DFT results

According to DFT (r2SCAN), a (11-20) slab of ZnCr2C (space group R-3m, No. 166) (8.4 Å film) has a vacuum work function of 4.06 eV.
At the hybrid DFT (HSE06) level, a (001) film of ZrAgAl (about 11 Å thick (on the ordered crystal's own axes), with Cu for the outermost Ag) shows a vacuum work function of 3.77 eV.
According to vdW-DF, a (110) slab of Al4CoRh5 (space group P4/mmm, No. 123) (6.3 Å film) has a vacuum work function of 4.63 eV.
According to WC, a (110) film of InGaBi2 (about 13 Å thick (on the ordered crystal's own axes)) has a vacuum work function of 4.07 eV.
According to DFT (r2SCAN), a (110) slab of CuPt2Co (space group P4/mmm, No. 123) (7.6 Å film) has a vacuum work function of 5.07 eV.
According to MS-B86bl, a (010) slab of W3Ti (space group Immm, No. 71) (6.6 Å film) has a vacuum work function of 4.68 eV.
At the r2SCAN+rVV10 level, a (110) slab of AlIrFeNb (space group F-43m, No. 216) (4.3 Å film) shows a vacuum work function of 4.58 eV.
According to HSEsol, a (110) slab of Y2Mg3 (space group P4/mmm, No. 123) (5.3 Å film) has a vacuum work function of 3.53 eV.
At the hybrid DFT (HSE06) level, a (100) slab of Pd2PtCo3 (space group C2/m, No. 12) (21.9 Å film) shows a vacuum work function of 4.42 eV.
At the DFT (r2SCAN) level, substitutional bismuth on the selenium site (Bi_{Se}) in a sheet of ScSbSeTe2 (1 in 4) (remark: doubtful) shows a vacuum work function of 5.22 eV.
According to DFT (r2SCAN), a (110) slab of RbSb2 (space group C2/m, No. 12) (4.0 Å film) has a vacuum work function of 3.29 eV.
At the DFT (r2SCAN) level, a (001) slab of palladium phosphide sulfide (PdPS) (space group P213, No. 198) (14.5 Å film) shows a vacuum work function of 5.30 eV.
At the hybrid DFT (HSE06) level, a (0001) film of Mg4IrCu2 (about 14 Å thick (on the ordered crystal's own axes), with Cd for the outermost Mg) shows a vacuum work function of 3.91 eV.
According to DFT (r2SCAN), a (10-10) slab of InPdHf (space group P-62m, No. 189) (13.1 Å film) has a vacuum work function of 4.25 eV.
According to hybrid DFT (HSE06), a (11-20) slab of SnIn2Ni6Sb (space group P-6m2, No. 187) (8.3 Å film) has a vacuum work function of 4.62 eV.
According to DFT (LDA), a (010) slab of Ti5Sb (space group Cmmm, No. 65) (13.0 Å film) has a vacuum work function of 3.97 eV.
At the DFT (LDA) level, a (11-20) slab of SnAu2Sb (space group R-3m, No. 166) (14.2 Å film) shows a vacuum work function of 4.72 eV.
According to mBEEF, a (100) slab of Nb3Ti2N5 (space group C2/m, No. 12) (10.2 Å film) has a vacuum work function of 3.24 eV.
At the DFT (r2SCAN) level, a (11-20) slab of RuWB4 (space group P-6m2, No. 187) (4.4 Å film) shows a vacuum work function of 4.81 eV.
At the DFT (r2SCAN) level, a (001) slab of Pd2Te (space group I4/mmm, No. 139) (8.2 Å film) shows a vacuum work function of 4.31 eV.
At the hybrid DFT (HSE06) level, a film with its surfaces parallel to the (11-20) planes of CoAuIn2Sb2 (about 9 Å thick (on the ordered crystal's own axes)) shows a vacuum work function of 4.54 eV.
According to DFT (PBEsol), a (110) slab of RhMnHf2 (space group P4/mmm, No. 123) (6.7 Å film) has a vacuum work function of 4.26 eV.
At the DFT (PBEsol) level, a (001) slab of NiTi3 (space group Cmcm, No. 63) (8.2 Å film) shows a vacuum work function of 4.04 eV.
At the SG4 level, the (110) surface of V2WFe (space group Fm-3m) (8.3 Å film) shows a vacuum work function of 4.69 eV.
At the DFT (PBEsol) level, the (010) surface of ZrTa5C6 (space group Cmmm) (13.4 Å film) shows a vacuum work function of 3.76 eV.
According to hybrid DFT (HSE06), a (110) slab of Ag5La4Ca (space group P4/mmm, No. 123) (5.2 Å film) has a vacuum work function of 2.74 eV.
According to DFT (r2SCAN), the (110) surface of MoNi2Zn (space group P4/mmm) (9.3 Å film) has a vacuum work function of 4.52 eV.
At the DFT (r2SCAN) level, a (001) slab of Ir4Mn (space group I4/m, No. 87) (3.8 Å film) (remark: not the ground state) shows a vacuum work function of 5.12 eV.
According to DFT (r2SCAN), a (11-20) slab of In6Cu3Co (space group P3m1, No. 156) (4.5 Å film) has a vacuum work function of 4.28 eV.
According to DFT (r2SCAN), substitutional phosphorus on the sulfur site (P_{S}) (site 1 of 5) in a sheet of Sn4TiS5Se5 (1 in 10) has a vacuum work function of 6.30 eV.
According to rVV10, a 2D slab of manganese ditelluride (MnTe2) (space group P-3m1, No. 164) (1 layer) has a vacuum work function of 4.72 eV.
According to HISS, the (110) surface of TiCu2Al (space group Fm-3m) (4.2 Å film) has a vacuum work function of 4.18 eV.